According to r2SCAN, a (01-12)-oriented surface of TiTaN (P3m1) has a γ_surf of 2.85 J m-2.

At the r2SCAN level, a (1 0 5)-oriented surface of Sc5AsS4 (Immm) shows a γ_surf of 0.64 J m-2.

According to r2SCAN, a (1 1 -2)-oriented surface of LiMgAg4 (C2/m) has a γ_surf of 0.82 J m-2.

According to r2SCAN, the (31-1) surface of Cd2HfO4 (C2/m) has a γ_surf of 0.90 J m-2.

At the r2SCAN level, a (1 0 3)-oriented surface of Li2YTa2O7 (I4/mmm) (remark: perhaps lowered by a distortion) shows a γ_surf of 0.81 J m-2.

At the r2SCAN level, a (01-12)-oriented surface of ZnHfO3 (R-3c) shows a γ_surf of 1.33 J m-2.

According to r2SCAN, a (0 1 3)-oriented surface of InGa2AlO6 (Pna2_1) (remark: may be polar) has a γ_surf of 1.48 J m-2.

At the r²SCAN+U level, a (1 3 0)-oriented surface of iron oxyfluoride (P4_2/m) shows a γ_surf of 0.56 J m-2.